DFT results

According to HSE06 on r²SCAN geometries, an O atom (neighbours Zn at 1.89 Å (which has 4 O), Ga at 1.97 Å (6 O), In at 2.19 Å (6 O), In at 2.34 Å (7 O); 2.52 Å from the defect) at interstitial H (charge 0; as H on metal; nearest metals Zn at 1.8 Å, Zn at 2.3 Å, In at 3.2 Å, Ga at 3.2 Å and In at 3.3 Å) in glassy InGaZnO4 (remark: a learned potential made the glass; the structure isn't a minimum in HSE06; this form is never the stable one in HSE06) has an integrated s spin density within the atom's PAW sphere of 0.004 electrons and a l = 1 projected spin population in the atom's PAW augmentation sphere of 0.096 electrons.